First-principles data

compound  space group  method  remark  undoped Seebeck coefficient along the third-best conducting direction at 300 K [μV/K]  undoped Seebeck coefficient along the third-best conducting direction at 600 K [μV/K]  undoped Seebeck coefficient along the third-best conducting direction at 900 K [μV/K]
monoclinic AgAuTe  C2/m, #12  r2SCAN + SOC  The undoped crystal's own electrons and holes change the coefficient by 10 μV/K or more up to 10²¹ per cm³ at 300 K, up to 10²¹ at 600 K and up to 10²¹ at 900 K, and the second set's often at heavier doping and lower temperature too. Those values hang on the overlap, and on giving electrons and holes the same relaxation time. r2SCAN can close a real gap. HSE06 gives these bands no gap  5  8  8